| compound | space group | theory | ΔH_f [eV/atom] |
|---|---|---|---|
| silver hexafluorotantalate | R-3m | DFT-LDA | -2.82 |